## product complex of the gas-phase protolysis Ir(acac)(CO)2 + PH3 → Ir(PH2)(CO)2 + Hacac, singlet; Hacac: acetylacetone (enol), acac: acetylacetonate
ωB97X-D3(BJ) results
Ir-O distance (bond that the reaction breaks): 2.13 Å
Ir-O Mayer bond order (bond that the reaction breaks): 0.26
H-P distance (bond that the reaction breaks): 4.02 Å
H-P Mayer bond order (bond that the reaction breaks): 0.00
Ir-P distance (bond that the reaction forms): 2.39 Å
Ir-P Mayer bond order (bond that the reaction forms): 0.89